MACE-MPA-0 (machine-learned potential) gives SnIn2TeO8 (Cmmm) an atomic volume of 13 Å³ per atom.

rSCAN predicts that the (11-20) surface of AuRbTe (P6_3/mmc) (9.4 Å film) has an electron affinity of 2.4 eV.

DFT (r2SCAN) predicts that a Cr dopant on a Ru site (CrRu) in RuPdF6 (R-3) (1 in 4) (remark: doubtful: the run may have ended in a false, metastable or unconverged electronic or spin state) has a substitution energy of -4.5 eV.

DFT (r2SCAN) gives Cl substituting for O (4-fold site) in Ba2TlNbO6 (C2/m) (1 in 24) a unit cell dimension a of 10.41 Å, a cell length b of 6.116 Å, a c of 6.102 Å, a d_avg (doped site to nearest atom) of 2.568 Å and a relative variation of the volume per atom of 4.555 %.

hybrid DFT (HSE06) gives the (010) surface of RuPSe (P2_1/c) (11.8 Å film) a calculated band-gap energy of 0.4 eV.

HSEsol predicts that a thin film exposing the (11-20) face of KCs4H5 (about 9 Å thick (on the ordered crystal's own axes), with Li for the outermost Cs) has a calculated band-gap energy of 3.8 eV.

PET-OMAD-S (machine-learned potential) gives Ti2NbSiC4 (P3m1) an atomic volume of 13 Å³ per atom.

WC predicts that a neutral Au-on-Pd antisite (AuPd) in Ag5Au2Pd (Pbam) (32-atom cell, from the pure elements) (remark: doubtful: it includes the strain energy of another functional's geometry) has a defect formation energy of 0.1 eV.

hybrid DFT (HSE06) predicts that a neutral Al-site vacancy (VAl) in AlBaBO3F2 (P6_3/m) (48-atom cell, from the pure elements) (remark: doubtful: it includes the strain energy of another functional's geometry) has a defect formation energy of 12.9 eV.

DFT (r2SCAN) predicts that Bi4Mg5Sr (P-3m1) has a calculated largest gap near E_F of 0.583 eV and a calculated electronic gap between occupied and empty levels of 0.583 eV.

SCAN+rVV10 gives ZnBeTe2 (Cm) (remark: doubtful: it includes the strain energy of another functional's geometry) a ΔH_f of -0.4 eV atom⁻¹.

hybrid DFT (HSE06) gives a Ga dopant on a Ni site (GaNi) (next to 4 Fe and 8 Ni) in Ni5Pt4Fe4 (P-1) (1 in 10) a D(E) averaged from about 0.4 eV below to about 0.4 eV above E_F of 0.336 states/eV per atom, a spin polarization near E_F of -32.60 %, a net magnetic moment of the simulation cell (spin only) of 35.74 μ_B and a max. atomic spin moment m_s of 3.517 μ_B.